Calculated properties

SiO2 on the polar faces of 4H-SiC, C atom (bonded to 4 Si at 1.79 to 1.86 Å; 2.5 Å from the defect's centre; 1.6 Å into the 4H-SiC from the interface at the Si face (0001) of 4H-SiC) at a C dangling bond (backed by three Si, a C adatom over a second-layer C) with N in place of the C (charge -1; spin moment 1 μB; 0.3 Å into the amorphous SiO2 from the interface at the Si face (0001) of 4H-SiC) in a stack
functional: PBEsol ΔSCF on HSE06 geometries
remark: atoms' shifts narrowly missed their lab check; one small model of the interface; the mean of any spin-split line; its carriers may lie in a trap of the stack's own; atoms move off their sites
defect-induced shift in the C 1s binding energy of the same atom: 0.11 eV

W(NtBu)2(NMe2)2 adsorbed on α-cristobalite SiO2(101) with 4.9 F per nm², adsorbed without dissociation, 0.61/nm²
functional: HSE06-D3//r2SCAN+rVV10
remark: not checked against measurements
electronic adsorption energy ΔE_ads, exothermic negative: -0.75 eV

corundum (alumina), complex of a Hf atom occupying an Al lattice site and a C atom occupying an O lattice site, ground-state configuration in each charge state
functional: HSE06
remark: not checked against measurements
min eig(Pij), elastic dipole tensor, q = +1, EF − E_VBM = 0 (positive for expansion): 16.9 eV
intermediate principal double-force moment of the defect (elastic dipole, positive = expansive), charge +1, Fermi level at the top of the valence band: 23.0 eV
most positive principal value of the elastic dipole tensor for charge state +1, Fermi level pinned at the VBM (positive for an expansive defect): 32.2 eV

ruthenium (Fm3̄m), (110) biaxial tension, equal in-plane strains, zero out-of-plane normal stress
functional: RPBE
remark: past the first instability in r2SCAN
mean in-plane Cauchy stress at a biaxial strain of 4%: 20.7 GPa
mean in-plane Cauchy stress at a biaxial strain of 6%: 27.9 GPa
mean in-plane Cauchy stress at a biaxial strain of 8%: 33.2 GPa
mean in-plane Cauchy stress at a biaxial strain of 10%: 36.8 GPa
mean in-plane Cauchy stress at a biaxial strain of 12%: 39.0 GPa
mean in-plane Cauchy stress at a biaxial strain of 14%: 40.0 GPa

transition state of the gas-phase ligand exchange Pt(CH3)3Cp + Zn(C2H5)2 → Pt(C2H5)(CH3)2Cp + Zn(C2H5)(CH3), step 2 of 2 along the singlet reaction coordinate
functional: ωB97X-D3(BJ)
r(Pt–C) of the scissile bond: 2.32 Å
Mayer bond order for the platinum–carbon bond that undergoes cleavage in the reaction: 0.39
r(Zn–C) of the scissile bond: 3.11 Å
Mayer bond order for the zinc–carbon bond that undergoes cleavage in the reaction: 0.03
Pt-C internuclear distance for the bond formed in going from reactants to products: 2.13 Å
Mayer bond order of the Pt–C bond formed in the reaction: 0.85

a free-standing (100) film of 6 cation layers cut from rutile (P42/mnm) GeO2, 2×2 cell, with 3 H2O taken up on each face per 51 Å² cell
functional: PBEsol on r2SCAN+rVV10 geometries
remark: not checked against measurements; sensitive to the arrangement of H
absolute vacuum-level difference between the two surfaces: 0.00 eV

Ti_i in amorphous HfSiO₄, Fermi level in the centre of the gap
functional: r2SCAN
remark: not checked against measurements; a learned potential made the glass
charge state with the lowest formation energy: 3 e

amorphous Ga-Zn mixed oxide with a molar Ga-to-Zn ratio of 1:2, O atom (neighbours Ga at 1.80 Å (which has 4 O), Zn at 1.88 Å (4 O), Zn at 2.03 Å (5 O); 2.35 Å from the defect) at interstitial H (charge -1; as H on metal; nearest metals Ga at 1.6 Å, Zn at 1.7 Å, Zn at 2.8 Å, Ga at 3.1 Å and Zn at 3.4 Å)
functional: r2SCAN
remark: not checked against measurements; a learned potential made the glass; usually not the lowest form at this charge; includes a lasting rearrangement of the glass; without the cell's charged background, about 0.2 eV higher per unit of positive charge; with the core hole its sign may differ
initial-state chemical shift of the O 1s binding energy from its mean in the defect-free film: -0.59 eV
O 1s binding energy shift without final-state effects, relative to the same atom in the absence of the defect: -0.84 eV

CuAl2 (I4/mcm), randomly placed Ta atoms on Al sites, 6.2 per 100 lattice sites, or 9% of the Al sites
functional: r2SCAN on PBEsol geometries
approx. Cu share of PDOS(EF): 40 %
approx. Al share of PDOS(EF): 26 %
approx. Ta share of PDOS(EF): 35 %

a single Cl adatom on monolayer MoTe2
functional: transition-state theory on r2SCAN+rVV10
remark: this method missed its lab check on barriers
single-path hopping rate in the most favorable direction at 25 °C: 2e+10 s⁻¹
single-path hopping rate in the most favorable direction at 100 °C: 5.1e+10 s⁻¹

amorphous In₂O₃, O atom (bonded to 4 In; to 3 In without the defect; 2.72 Å from the defect) at an O vacancy (charge 0; the missing O was bonded to 3 In; nearest metals In at 1.9 Å, In at 2.0 Å, In at 2.3 Å, In at 2.5 Å and In at 3.4 Å)
functional: LAK on r2SCAN geometries
remark: such values missed their lab check; a learned potential made the glass; it may ionize in a larger cell; includes a lasting rearrangement of the glass
C_Q (e²qQ/h) of ¹⁷O: 3.65 MHz

the reaction IrCp(CO)2* → Ir(cyclo[CCHCHCHCH])(CO)2* + H* on Ir(100)
functional: harmonic transition-state theory on optB88-vdW//rev-vdW-DF2
remark: the same calculation in rev-vdW-DF2 missed its lab check on barriers; it probably has a faster way to split
common logarithm of the reaction probability per molecule striking the surface from the gas at 300 °C: 0.0

SiH₂I₂* → SiHI₂* + H* on Co/Si-terminated CoSi(100) with 3.2 Me-amd per nm², 1.56 nm² cell, Me-amd: N,N'-dimethylacetamidinate
functional: r2SCAN+rVV10//rev-vdW-DF2
remark: the same calculation in rev-vdW-DF2 missed its lab check on clean surfaces' barriers; the layer rearranges into a lower form than its reference; the layer has a lower arrangement that the search missed; the barrier may be too low, as DFT didn't follow the whole path; the slab's lower magnetic state isn't used
reverse barrier height, Eb,rev, from products at infinite separation on the surface: 1.40 eV

aqueous conversion of [Cd(C2H8N2)(OH)(H2O)2]⁺ (distorted trigonal bipyramidal, singlet, ligand bound by 2 amine N) to [Cd(C2H8N2)(OH)]⁺ (trigonal planar, singlet, ligand bound by 2 amine N), balanced by liquid water; ligand, in any protonation state: ethylenediamine
functional: ωB97M-V/SMD//B3LYP-D4 with no outer waters
remark: not checked against measurements
standard ΔG at 25 °C: 12.9 kJ mol⁻¹

deposition of Ti₅Si₃(s) from 5 TiF₄(g) and 16 Si₂Cl₆(g) with release of 19 SiCl₄(g) and 10 SiCl₂F₂(g)
functional: optB88-vdW//rev-vdW-DF2
remark: this method missed its lab check, putting depositions too far uphill
electronic energy change of the reaction, ΔE: -2.53 eV
ΔG_rxn (200 °C, each gas at 1 bar): -6.80 eV
ΔG_rxn (300 °C, each gas at 1 bar): -7.59 eV
ΔG_rxn (400 °C, each gas at 1 bar): -8.35 eV

silicon-rich hydrogenated amorphous silicon nitride (SiN:H) with 13% H (modelled as Si52N56H16), reaction Si-Si + H2 → Si-H + H-Si of one molecule with one Si-Si bond, at one 2.43 Å bond picked as typical, with the attacked Si bonded to 1 H, 2 N and 1 Si, and the leaving Si to 3 N and 1 Si at angles of 91°, 98° and 145° to the bond
functional: transition-state theory on r2SCAN+rVV10
remark: not checked against measurements; the glass is a bond-switching model; other bonds change too; no tunnelling or back reaction
log10 of the frequency factor in s⁻¹ at 25 °C, zero-point term included: 11.7
log10(k/s⁻¹) at 400 °C, with the molecule already next to the bond: -5.9
log₁₀ k_eff (effective rate per bond in s⁻¹, equilibrium with 1 bar gas, 400 °C): -10.6
log10 of the frequency factor in s⁻¹ at 400 °C, zero-point term included: 11.4
log10(k/s⁻¹) at 900 °C, with the molecule already next to the bond: 1.2
log₁₀ k_eff (effective rate per bond in s⁻¹, equilibrium with 1 bar gas, 900 °C): -3.3